Calculated properties

rev-vdW-DF2//r2SCAN+rVV10 predicts that the reaction O-H* + Ru(tmm)(CO)3 → O-Ru(CO)3(tmm·H)* (Ru(tmm)(CO)3 = tricarbonyl(trimethylenemethane)ruthenium) at a full inhibitor layer of butanoic acid (bound by nPrCOOH + OH* → C4H7O2* + H2O; 3.4 per nm²) on amorphous SiO₂ surface with an OH density of 4.1 nm⁻² (in-plane cell area 1.45 nm²) (remark: not checked against measurements; an unconfirmed saddle; one patch of a glass that a learned potential made; the slab has a lower form) has a saddle-point energy relative to the isolated reactants of 1.35 eV, an Ea from the adsorbed state of 1.98 eV and a transition-state energy difference between the inhibited and uninhibited surfaces (inhibited − uninhibited, each at its best site) of 1.11 eV.
rev-vdW-DF2//r2SCAN+rVV10 gives Al(NMe2)3 adsorbed on a free monolayer of MoS2 (not dissociated, surface concentration 0.72E14 cm-2) (remark: not checked against measurements; counts from the monomer, though the vapour can be largely dimers) an adsorption energy (negative if bound) of -0.76 eV.